Crystal, Symmetry, Method, Width of the hyperbolic range of photon energy [eV], Chroma C*, Lightness L*, Redness a*, Yellowness b*, Least plasma energy over polarisations [eV]
Pd2In3, P-3m1, r2SCAN meta-GGA, 0.00, 4, 81, 0.00, 4, 4.90
Mg₆Ta₂CdC, "P3̄m1, trigonal", r2SCAN meta-GGA, 0.00, 4, 91, 0.00, 4, 4.08
CaSn₃, "Pm3̄m, cubic", r2SCAN meta-GGA, 0.00, 3, 94, -1, 3, 5.16
Ca2Cu2I, P-6m2, r2SCAN+rVV10, 0.74, 21, 71, 11, 18, 0.51
Na₂TiNiH₆, "P4/mmm, tetragonal", r2SCAN+rVV10, 0.32, 14, 64, 9, 10, 1.93
YRh₄Al₆, "P6̄m2, hexagonal", r2SCAN meta-GGA, 0.00, 6, 80, 0.00, 6, 2.96
L12 scandium trialuminide, "Pm3̄m, cubic", r2SCAN meta-GGA, 0.00, 3, 84, -3, 1, 5.91
CuBeAl, "Imma, orthorhombic", r2SCAN meta-GGA, 0.00, 5, 83, -4, -3, 5.73